{"formula": "the intermediate in the aqueous oxidation of the Ge-Ge bond of Ge(OGeH3)3-GeH3 (a cluster model of germanium under its native oxide) by HO2⁻", "case": "3 further explicit waters, etchant at 1 mol/L, multistep oxidation; at this point: adduct", "xc": "ωB97M-V/SMD//B3LYP-D4", "Wiberg bond order between the central Ge and the leaving Ge": 0.87, "IAO atomic charge at the Ge centre [e]": 1.29, "IAO charge on the leaving Ge [e]": 0.22}